First-principles data

DFT (PBEsol) predicts that the (100) surface of In2BP3 (I-4m2) (5.6 Å film) has a γ$_{surf}$ of 0.73 J m-2.
HSE12s gives the (10-11) surface of Sc2Se (P63/mmc) (8.9 Å film) a work function of 3.29 eV.
HSE12s gives Pt$_\text{Rh}$ in ScRhSi$_3$ (Cmmm, no. 65) (25% Pt) a N(E) within ~0.4 eV of E$_F$ of 0.289 states/eV per atom.
r2SCAN meta-GGA gives the (100) surface of Tl2ZnSnSe4 (I-42m) (4.0 Å film) an EA of 4.44 eV.